{"compound": "amorphous In-Zn-O with In:Zn = 1:1", "system": "In atom (bonded to 6 O at 2.07 to 2.39 Å), defect-free quenched configuration #7", "method": "HSE06 on r2SCAN geometries", "remark": "such values missed their lab check, which had only other elements; a learned potential made the glass", "¹¹⁵In quadrupolar coupling constant C_Q [MHz]": 179}
{"compound": "Ru at the Σ5 (310)[001] symmetric tilt grain boundary in bcc W", "system": "substituting for W 1.2 Å from the boundary plane, one solute atom per 0.79 nm²", "method": "r2SCAN", "remark": "this method missed its lab check", "energy change on moving the solute from a substitutional site in bulk W to the segregation site [eV]": -1.04}